At the r²SCAN and PBEsol+U level, LiO₂Yb (space group I4₁/amd) shows an ionic contribution to the dielectric constant of 18.8 and an ωLO,max of 668 cm⁻¹. At the r²SCAN and HSE06 level, N₇Si₄SrYb (space group P6₃mc) shows an ionic contribution to the dielectric constant of 9.66 and an ωLO,max of 1078 cm⁻¹. At the r²SCAN and PBEsol+U level, CeH₇Mg₂ (space group P4₁2₁2) shows an ionic contribution to the dielectric constant of 10.9 and an ωLO,max of 1333 cm⁻¹.